Simulation summary

[TPSS] HfTiN2F2 (P-4m2): volume = 10.7 Å³ per atom
[PBEsol] In₂GaP₃ (#156): volume = 23.6 Å³ per atom
[PBEsol] Pt₂PdNiSi₄ (#6), (001) biaxial strain, ε = -1%: volume = 13.9 Å³ per atom
[EAM (force field)] Fe₃CoPd₈ (#10): volume = 13.8 Å³ per atom